{"formula": "HfZrO4 (HZO)", "sg": "Pc, No. 7", "case": "Ta_Hf-Si_Hf complex, polar orthorhombic phase, Hf and Zr in alternate (001) planes, charge +1, C1 symmetry, atom: the defect's Si, with 4 O as neighbours", "xc": "r2SCAN", "on-site force constant along the stiffest axis (all other atoms fixed) [eV/Å²]": 41.0, "intermediate principal value of the onsite force-constant tensor Φii (all other atoms clamped) [eV/Å²]": 37.6, "self-force constant along the softest principal axis with the rest of the lattice frozen [eV/Å²]": 27.2}
{"formula": "m-zirconium dioxide", "case": "Sr_Zr-N_O complex, charge +3, at a 3-fold site of O, C1 symmetry, atom: the defect's N, with 2 O, 2 Zr and 1 Sr as neighbours", "xc": "r2SCAN", "on-site force constant along the stiffest axis (all other atoms fixed) [eV/Å²]": 53.3, "intermediate principal value of the onsite force-constant tensor Φii (all other atoms clamped) [eV/Å²]": 45.7, "self-force constant along the softest principal axis with the rest of the lattice frozen [eV/Å²]": 9.53}